compound	space group	system	theory	remark	result	observed
B4N3P	Pmm2	-	DFT-HSE06	-	calculated min. direct gap 2.214 eV	-
ZrNb2N3	Immm	-	LDA (VWN)	-	DOS within ~0.2 eV of E_F 0.389 states/eV per atom	-
Ce2SbBi	R-3m	-	PET-OMat-S (machine-learned potential)	-	lowest Γ-point phonon frequency excluding acoustic modes (imaginary reported as negative) 83.34 cm⁻¹	-
KScBr4	Cmmm	[001], [100] shear strain component = +1.5%	DFT-r2SCAN	doubtful	m_e* 1.83 m₀	-
wurtzite magnesium telluride	-	(0001) plane strained biaxially by -0.5%	DFT-PBEsol	-	calculated E_gap 2.26 eV	unstrained MgTe (β, wurtzite, P63mc): band gap = 3.49 eV (direct)
LuSi2NbO8	I-4m2	(001) plane strained biaxially by +3%	DFT-PBEsol	-	average of the two in-plane principal stresses (tension taken as positive) 9.950 GPa	-
InB3N2P2	P3m1	-	DFT (LDA)	-	atomic volume 10.9 Å³ per atom	-
Ti4CN3	C2/m	under biaxial strain of +2.25% in the (001) plane, other dimensions fixed	GFN1-xTB (tight binding)	-	E_strain 16.88 meV/atom; average of the two in-plane principal stresses (tension taken as positive) 11.20 GPa	-
Ga2Al4PAs5	P3m1	+3.6% shear strain between [0001] and [1-100]	GFN1-xTB (tight binding)	-	E_strain 2.171 meV/atom; tangential stress 0.861 GPa	-
ordered Hf0.5Zr0.5Sn0.5Ge0.5O4	Pm	ε_[001] = -0.5%, uniaxial	HSE06@PBE	-	calculated E_gap 3.87 eV	-
BiPb2NbO6	P4/mmm	-	DFT-PBE	-	atomic volume 15.7 Å³ per atom	-
ordered CdSe0.5Te0.5	P3m1	-	DFT-PBE	-	atomic volume 33.0 Å³ per atom	-